Simulation summary

Compound  Space group  System  Method  Remark  Result
the gas-phase dissociative ionization e⁻ + SnMe3(vinyl) → SnMe2(vinyl) + CH3⁺ + 2 e⁻  -  -  CCSD(T)//ωB97X-D3(BJ)  not checked against measurements  thermochemical onset at 0 K 12.79 eV
RhCl(PF3)2 adsorbed at the Si-terminated (011) face of MnP-structured RhSi, with axes b < a < c  -  -  rev-vdW-DF2  this method missed its lab check  adsorption energy E_ads (negative = bound) -3.82 eV; formation energy E_f with respect to solid rhodium and gaseous HCl, HF, PH3 and H2 -6.50 eV
IGZO (InGaZnO4)  P2/m  chromium-for-gallium substitution, Ga and Zn ordered in rows, charge +1, spin 1, about Cs symmetry, nucleus: Ga with 4 O at 1.87 to 1.88 Å, 3.18 Å from the atom with the most spin  PBEsol on HSE06 geometries  the isotropic part lacks core polarization  Fermi contact term for ⁶⁹Ga 42.3 MHz; dipolar hyperfine coupling T(⁶⁹Ga) (A∥ = A_iso + 2T) 1.40 MHz
amorphous In-Ga-Zn oxide (In:Ga:Zn = 2:1:1)  -  O atom (bonded to 3 In; 2.76 Å from the defect) at interstitial H (charge -1; as a hydroxyl; nearest metals In at 2.6 Å, Zn at 2.6 Å, In at 2.6 Å, In at 2.6 Å and Zn at 2.7 Å)  r²SCAN  not checked against measurements; a learned potential made the glass; it may ionize in a larger cell; metals trap two of the electrons, and in HSE06 such forms are almost never as stable as charge +1; without the cell's charged background, about 0.2 eV higher per unit of positive charge; with the core hole its sign may differ  initial-state O 1s core-level binding energy shift relative to the O average in the defect-free film -0.57 eV; initial-state chemical shift of the O 1s XPS binding energy from the same atom's defect-free value 0.01 eV
hydrolysis of the Si–Ge bond in the SiGe cluster model SiH(OH)2-GeH3 by H2O in aqueous solution  -  associative mechanism, in pure water, 3 extra water molecules treated explicitly  ωB97M-V/SMD//B3LYP-D4  this method missed its lab check; in ωB97M-V/SMD it lies below a neighboring minimum, so is no barrier from that side  ΔG of TS1 for Si-O bond formation at 25 °C with respect to the separate reactants 51.6 kJ/mol; G_rel of the 3rd TS (H transfer, T = 25 °C, zero at separated reactants) 63.3 kJ/mol; Gibbs free energy of the fourth transition state (H transfer) relative to the separated reactants at 25 °C 42.1 kJ/mol
reaction Ir(acac)3(g) + SiH2Cl2(g) → IrSi(s) + 3/2 CH3CHCH2(g) + 3 CH2CO(g) + 3/2 C2H4(g) + 3/2 CO2(g) + 2 HCl(g)  -  acac: acetylacetonate  ωB97M-V with measured sublimation enthalpies and rev-vdW-DF2's formation energy of the solid  this method missed its lab check  reaction enthalpy at 298 K 4.64 eV
La-incorporated HfO2/SiO2 on Si(001)  -  mean line of the regular Si atoms inside the amorphous SiO2 on the channel's upper face in a stack  r²SCAN ΔSCF on HSE06 geometries  one small model of the interface; the frozen core made Si's shifts 12% too large in test molecules; includes this model's interface dipole  Si 2p core-level shift with respect to the mean binding energy in the silicon interior 3.88 eV
amorphous Al2O3 on amorphous SiO2  -  O atom (bonded to 3 Al at 1.75 to 1.88 Å; 4.2 Å from the defect's centre; 5.3 Å into the amorphous Al2O3 from the interface) at interstitial H (charge +1; 5.1 Å into the amorphous Al2O3 from the interface) in a stack  r²SCAN ΔSCF on HSE06 geometries  atoms' shifts narrowly missed their lab check; one small model of the interface; includes a wider rearrangement of the stack  O 1s chemical shift from the average binding energy in the bulk-like region of the amorphous Al2O3 in the absence of the defect 0.95 eV
gaseous MnF3  -  name: manganese trifluoride  ωB97X-D3(BJ)  -  ZPE correction 0.169 eV
model SiOCH: methylated a-SiO2, 2.8 Si-CH3 nm⁻², 1.4 OH nm⁻²  -  tricarbonyl(trimethylenemethane)ruthenium adsorbed on a full inhibitor layer of acetic acid (bound by AcOH + OH* → C2H3O2* + H2O; 0.7 per nm²), 1.45 nm² periodic slab, gas held at 10 Pa  transition-state theory on optB88-vdW//r²SCAN+rVV10  not checked against measurements; one patch of a glass that a learned potential made; the slab may have a lower form; with estimated vibrations  log10(equilibrium coverage) of the molecularly adsorbed species at 250 °C, as a fraction of sites and with reactions neglected -8.0
a-InGaZnO (In:Ga:Zn = 4:2:3)  -  In atom (with a share of the trapped electrons; neighbours O at 2.24, 2.24, 2.26 and 2.32 Å; nearest metal Zn at 2.72 Å; 2.08 Å from the defect) at an O vacancy (charge 0; the missing O was bonded to 3 In and 1 Zn; nearest metals Zn at 1.8 Å, In at 2.1 Å, In at 2.6 Å, In at 2.7 Å and Ga at 3.1 Å)  r²SCAN  such values missed their lab check, which had only other elements; a learned potential made the glass  ¹¹⁵In C_Q -276 MHz; η (EFG) 0.45
CuAu-I ordered InGaAs2  P-4m2  vacancy of As next to a vacancy of Ga, an ordered alloy, in its lowest form at each charge  HSE06  not checked against measurements  lowest eigenvalue of the elastic dipole tensor in charge state 0 (positive for lattice expansion) -1.1 eV; median of the three elastic dipole tensor eigenvalues for the defect with charge 0 (positive when the crystal tends to expand) 0.0 eV; maximum eigenvalue of the elastic dipole tensor Pij for q = 0 (positive = expansive) 4.1 eV
β-Si3N4(0001) surface with OH and NH densities of 6.0 and 6.0 nm⁻², respectively  -  bis(acetylacetonato)dioxomolybdenum adsorbed, 1.50 nm² periodic slab model  transition-state theory on HSE06-D3(BJ)//r²SCAN+rVV10  not checked against measurements; the slab has a lower form  Arrhenius desorption activation energy of the intact molecule at 250 °C 1.38 eV; log10(k_des/s⁻¹) for molecular desorption at 150 °C 3.1; log10(k_des/s⁻¹) for molecular desorption at 250 °C 6.2; log10(k_des/s⁻¹) for molecular desorption at 350 °C 8.4; log10(k_des/s⁻¹) for molecular desorption at 450 °C 9.9
gas-phase oxidative-addition pathway from RhCl(PF3) + N2H4 to Rh(NH2)2Cl(PF3)  -  -  transition-state theory with Eckart tunneling on PBE0-D3(BJ)//ωB97X-D3(BJ)  the same calculation in ωB97M-V missed its lab check on rates; needs a change of spin, so may be far slower; may be far slower at low pressure; a path in another spin may be far faster  log₁₀ k∞ at 100 °C (triplet PES, k∞ in cm³ molec⁻¹ s⁻¹) -20.7; log₁₀ k∞ at 200 °C (triplet PES, k∞ in cm³ molec⁻¹ s⁻¹) -19.3; log₁₀ k∞ at 300 °C (triplet PES, k∞ in cm³ molec⁻¹ s⁻¹) -18.4; log₁₀ k∞ at 400 °C (triplet PES, k∞ in cm³ molec⁻¹ s⁻¹) -17.7
TS2 (Ga(OH)2(H2O)-PH2 + HCl, Ga–P cleavage, GaP cluster model, aq.)  -  3 further explicit waters, etchant at 1 mol/L, its parts already together, a path on which the metal first binds the new group; at this point: 3 H transfers  B3LYP-D4/C-PCM  -  distance between the central Ga and the leaving P 2.369 Å; imaginary-mode frequency νi (magnitude) 1112 cm^-1
gas-phase dissociative electron attachment e⁻ + IrCp(cod) → Ir(cod) + Cp⁻  -  cod: 1,5-cyclooctadiene  ωB97M-V//ωB97X-D3(BJ)  not checked against measurements  thermochemical onset at 0 K 3.28 eV
clean Si(001)-2x1 with its in-plane lattice constant changed by −3.0%  -  reaction N (adatom) + Si (top layer) → N (top layer) + Si (adatom) (an adatom's exchange into the top layer), 2.22 nm² simulation cell  RPBE//r²SCAN+rVV10  not checked against measurements  energy barrier 0.86 eV; backward reaction barrier 0.87 eV
the gas-phase dissociative electron attachment e⁻ + AsH2Ph → AsHPh + H⁻  -  -  PBE0-D3(BJ)//ωB97X-D3(BJ)  not checked against measurements  thermochemical onset at 0 K 2.26 eV
monoclinic hafnium oxide  -  sulfur-for-oxygen substitution, most stable geometry for each charge state  HSE06  not checked against measurements  ΔEf (q = 0) at a hydrostatic volume change ΔV/V0 = -1.5% 70 meV; ΔEf (q = 0) at a hydrostatic volume change ΔV/V0 = +1.5% -98 meV; E_form(ε_biax = -2%) − E_form(ε_biax = 0), (001) plane, q = 0 602 meV; E_form(ε_biax = +2%) − E_form(ε_biax = 0), (001) plane, q = 0 -542 meV; change in defect formation energy at -1% strain under uniaxial stress along [100], charge state 0 8 meV; change in defect formation energy at +1% strain under uniaxial stress along [100], charge state 0 -17 meV
PSG with a 1:8 P:Si atomic ratio (modeled as Si32P4O74)  -  reaction P-O + H2O → P-OH + H-O of one molecule with one P-O bond, single site picked for low TS energy, d(P–O) = 1.56 Å, attacked P coordination 4 O, leaving O coordination 1 P + 1 Si, ∠P–O–Si = 153°  transition-state theory on r²SCAN+rVV10  not checked against measurements; the glass is a bond-switching model; other bonds change too; may be several orders of magnitude too high; the highest of 2 saddles; the H passes by way of another atom; rough, as the saddle's unstable mode wasn't resolved; a higher saddle may lie on the way; no tunnelling or back reaction  log10(k/s⁻¹) at 25 °C, with the molecule already next to the bond -10.4; log10(r/s⁻¹) for the per-bond rate r at 25 °C and an equilibrium gas pressure of 1 bar -10.4
gaseous Cl2O  -  name: dichlorine monoxide  B2GP-PLYP-D3(BJ)//ωB97X-D3(BJ)  -  adiabatic IE 10.76 eV
strained Si(001)-2x1:Cl (−3.0% in-plane, negative for compression)  -  reaction SiCl2(g) + Cl* → SiCl3* (insertion in a surface bond) at a surface Si atom, 2.22 nm² simulation cell  transition-state theory on r²SCAN+rVV10  not checked against measurements  log10 r (r in s⁻¹ per free site), from the gas phase at 1 Torr and 400 °C -0.5; log10 r (r in s⁻¹ per free site), from the gas phase at 1 Torr and 600 °C -0.1; log10 r (r in s⁻¹ per free site), from the gas phase at 1 Torr and 800 °C 0.2; log10 r (r in s⁻¹ per free site), from the gas phase at 1 Torr and 1000 °C 0.5; log k (base 10, s⁻¹) referenced to the adsorbed state, T = 400 °C 8.4; log k (base 10, s⁻¹) referenced to the adsorbed state, T = 600 °C 9.0
SiClOCH(CH2N(CH3)2)(CH3)(a) fragmentation to SiOCH(CH2N(CH3)2)(CH3)(a) + Cl(a) on (111)-oriented NiSi2 with a terminating layer of Si  -  -  harmonic transition-state theory on rev-vdW-DF2  this method missed its lab check on barriers  base-10 logarithm of the forward reaction rate constant in s⁻¹ at 200 °C 10.2; base-10 logarithm of the forward reaction rate constant in s⁻¹ at 300 °C 10.7; base-10 logarithm of the forward reaction rate constant in s⁻¹ at 400 °C 11.1; log10 of the backward rate constant in site⁻¹ s⁻¹ at 300 °C and unit coverages 8.6
Pd + Bi system (two neutral atoms in free space)  -  spin treatment: unrestricted, state: lowest found  scalar-relativistic Hartree-Fock  unlike r2SCAN's  net number of unpaired spins at a separation of 0.6 Å 3; net number of unpaired spins at a separation of 1.8 Å 3; net number of unpaired spins at a separation of 2 Å 3; net number of unpaired spins at a separation of 2.2 Å 3
IrF4  Fdd2  -  RPBE//rev-vdW-DF2  not checked against measurements; open d shells are described poorly without a U  ΔGf(200 °C) from Ir(s) and F2(g, 1 bar), harmonic approximation -0.942 eV/atom; ΔGf(300 °C) from Ir(s) and F2(g, 1 bar), harmonic approximation -0.879 eV/atom; ΔGf(400 °C) from Ir(s) and F2(g, 1 bar), harmonic approximation -0.816 eV/atom
5-layer stack of BN in Ab Bc Ca Bc Ca stacking  -  atomic planes listed from the bottom, A/B/C for anions and a/b/c for cations  optB86b-vdW  not checked against measurements  VBM relative to the vacuum level above -5.723 eV; E_CBM − E_vac (top side) -1.580 eV
Sb + Te system (two neutral atoms in free space)  -  vs. Ecm, classical scattering on the repulsive part of V(r), lowest state found  scalar-relativistic r²SCAN  not checked against measurements  transport cross-section σtr at E = 100 eV 5.81 Å²; transport cross-section σtr at E = 300 eV 3.73 Å²; transport cross-section σtr at E = 1000 eV 2.12 Å²; transport cross-section σtr at E = 3000 eV 1.13 Å²
N/Ti-terminated TiN(100) with adsorbed Ti(CH3)(NH2)Cl3  -  -  RPBE//rev-vdW-DF2  the same calculation in rev-vdW-DF2 missed its lab check  formation energy E_f with respect to solid titanium and gaseous CH4, HCl, NH3 and H2 -4.71 eV
clean Cu(111) surface  -  H2O adsorbed on a full inhibitor layer of trichloro(propyl)silane (bound by Si(nPr)Cl3 → SiC3H7Cl2* + Cl*; 2.0 per nm²), 1.48 nm² periodic slab model  r²SCAN+rVV10  includes a rearrangement of the surface  shortest oxygen–copper distance, from the molecule to the surface 2.10 Å; shortest hydrogen–chlorine distance, from the molecule to the surface 2.14 Å; sum of the Bader net atomic charges over the adsorbed molecule 0.02 e
zirconium silicate (ZrSiO4)  I41/amd  yttrium-for-zirconium substitution, most stable geometry for each charge state  HSEsol  not checked against measurements  V_rel (q = +1, EF = VBM) 9.5 Å3; relaxation volume in charge state +1 with the Fermi level at the conduction band minimum 13.5 Å3
Mo3Al  Pm-3n  chlorine interstitial  r²SCAN  not checked against measurements  relative formation energy of Cl (most stable site = 0) under extreme Mo-rich conditions, at which a native defect forms at no energy cost 3.57 eV; relative formation energy of Cl (most stable site = 0) under extreme Al-rich conditions, at which a native defect forms at no energy cost 2.92 eV; defect formation energy relative to the lowest-energy Cl site, with chemical potentials halfway between their extremes 2.57 eV
bare C54-TiSi2(001) versus amorphous SiO2 with 4.1 OH per nm²  -  initial uptake of MoCl5 after the inhibitor butylphosphonic acid (100 Pa; a full layer wherever it stays), precursor at 10 Pa  transition-state theory on rev-vdW-DF2//r²SCAN+rVV10 (no better than guessing on published processes)  this method missed its lab check on sticking probabilities; first steps on ideal surfaces, not a film's selectivity; one patch of a glass that a learned potential made; the limits are for a further step that takes 1 s or no time; the slab has a lower form; this approach missed its lab check on selectivity; uptake on SiO2 is rough  lower bound on log10 of the TiSi2(001):SiO2 uptake-rate ratio at 250 °C 0.6; log10 of the TiSi2(001)/SiO2 uptake rate ratio, upper limit, at 250 °C 5.7